DFT results

Sb2Se2Te (R-3m), -1.5% uniaxial strain along [1-100], other dimensions held / HSE06@PBE / calculated minimum direct band gap: 0.386 eV
ordered Rb0.6Na0.4Br (I4/mmm) / PBE / calculated minimum direct band gap: 3.799 eV
NaSbSe2 (R-3m) / HSE06 / calculated minimum direct band gap: 1.428 eV [experiment: NaSbSe2 (Fm-3m): band gap = 1.3 eV (298 K, approximate)]
SnHfSr2O6 (P4/mmm) / optB88-vdW / calculated minimum direct band gap: 2.858 eV